## amorphous SiO2 with 4.1 OH per nm², reaction OH* + FC6H4NH2 → C6H5FN* + H2O, 1.45 nm² cell, gas at 10 Pa
transition-state theory on optB88-vdW//r²SCAN+rVV10 results
remark: not checked against measurements; one patch of a glass that a learned potential made; the slab has a lower form
E$_{a}$,des of the gaseous product at 250 °C (Arrhenius): 0.41 eV
log10 k$_{des}$ (k$_{des}$ in s⁻¹) for the gaseous product at 250 °C: 12.0